Calculated properties

WSb2 (I4/mcm) was studied in SCAN, where its density of states N(E) averaged over approximately E_F ± 0.4 eV equals 0.607 states/eV per atom.
MgNi₂AuN (#123) was studied in r2SCAN+SOC, where its density of states N(E) averaged over approximately E_F ± 0.4 eV equals 0.603 states/eV per atom.
Sr₂Ag₈ZnHg (#187) was studied in HSE06, where its density of states N(E) averaged over approximately E_F ± 0.4 eV equals 0.323 states/eV per atom, its shear modulus (VRH average) equals 23.76 GPa, its Young's modulus (Voigt–Reuss–Hill average) equals 62.69 GPa, its c11 equals 86.04 GPa, its c12 equals 37.04 GPa and its c13 equals 43.78 GPa.
CaAg₂Se₄ (#88) was studied in r²SCAN (remark: doubtful: the average over energy may be far from the value at the Fermi level itself, and can even change the other way), where its density of states N(E) averaged over approximately E_F ± 0.4 eV equals 0.286 states/eV per atom.
Ba₄Mg₂PtAuSn₄ (#44) was studied in SOGGA11, where its density of states N(E) averaged over approximately E_F ± 0.4 eV equals 0.648 states/eV per atom.
WOF₃ (#63) was studied in optPBE-vdW, where its density of states N(E) averaged over approximately E_F ± 0.4 eV equals 0.593 states/eV per atom.
CrPt₂Pd (#123) was studied in HSE06, where its density of states N(E) averaged over approximately E_F ± 0.4 eV equals 0.697 states/eV per atom, its spin polarization near E_F equals 47.98 % and its largest local magnetic moment (spin contribution) equals 3.551 μB.
Within HSE06, B₅N₃AsP (#38) is found to have a density of states N(E) averaged over approximately E_F ± 0.4 eV of 0.097 states/eV per atom.